{"formula": "GaVO4", "sg": "I-4", "xc": "SevenNet-l3i5+D3(BJ) (machine-learned potential)", "cell volume per atom [Å^3/atom]": 19}
{"formula": "LaCoIn2Bi", "sg": "P4/mmm, tetragonal", "xc": "HSEsol", "cell volume per atom [Å^3/atom]": 25}
{"formula": "CsKRuI6", "sg": "R-3m, rhombohedral", "case": "2/2 superlattice", "xc": "SevenNet-l3i5 (machine-learned potential)", "cell volume per atom [Å^3/atom]": 43}
{"formula": "Mo2IrPt5", "sg": "Amm2, orthorhombic", "xc": "GGA-PBEsol", "cell volume per atom [Å^3/atom]": 15}
{"formula": "BeCu2SiS4", "sg": "Amm2, orthorhombic", "xc": "GGA-PBEsol", "cell volume per atom [Å^3/atom]": 16}
{"formula": "Fe4Ni2AlGa", "sg": "P-4m2, tetragonal", "case": "2/2 superlattice", "xc": "TPSS", "cell volume per atom [Å^3/atom]": 12}
{"formula": "MoWCo8Pt2", "sg": "Pmn2_1, orthorhombic", "case": "2/2 superlattice", "xc": "GGA-PBEsol", "cell volume per atom [Å^3/atom]": 12}
{"formula": "Dy2VAsO8", "sg": "I-4m2, tetragonal", "case": "1/1 superlattice", "xc": "MACE-MPA-0 (machine-learned potential)", "cell volume per atom [Å^3/atom]": 14}